Computed values

Formula	Symmetry	Theory	Calculated band gap [eV]	expt.
Bi2GeO5	Cmc21	LC-ωPBE	8.66	Bi2GeO5 (orthorhombic, Cmc21): optical gap 3.35 eV (powder, nanostructure, from absorption edge near 370 nm, nanosheet microflowers, UV-vis diffuse reflectance)